At the PET-OMAD-S (machine-learned potential) level, the cadmium zirconium nitride CdZrN2 (I4_1/amd, no. 141) (uniaxial [001] strain of +1%) shows an average volume per atom of 12.7 A^3/atom.